compound & system & theory & remark & log10 of the forward prefactor in s⁻¹ at 250 °C, with the adsorbed state as the initial state & log k (base 10, k in s⁻¹) for the surface reaction from the adsorbed state at 250 °C \\
\hline
clean W(110) surface & reaction [C4H9S]* + HfCp(OMe)3 → OMe* + [C4H9S]Hf(C5H5)(OMe)2 (HfCp(OMe)3 = (cyclopentadienyl)trimethoxohafnium) at a full inhibitor layer of butanethiol (bound by BuSH → C4H9S* + ½ H2; 6.1 per nm²), supercell area 1.48 nm², p$_{gas}$ = 10 Pa & transition-state theory on r2SCAN+rVV10 & not checked against measurements; an inhibitor lifts off the surface, over an unknown barrier; from a constrained structure, not a true saddle; with estimated vibrations & 7.1 & -57.2 \\